Calculated properties

ordered Hf0.25Zr0.75O2 (No. 1)
functional: DFT-PBEsol
mean distance from Zr to its 7 nearest neighbours: 2.156 Å